Simulation summary

Crystal & Functional & Adsorption-induced change in zero-point energy [eV] & net QTAIM charge on the adsorbate [e] & Work function shift on adsorption at 1 adsorbate per 0.91 nm² [eV] & Highest-frequency harmonic mode of the adsorbate [1/cm] \\
\hline
PH$_{3}$ on Al/Co-terminated CoAl(110) & rev-vdW-DF2 & 0.1 & 0.05 & -0.53 & 2295 \\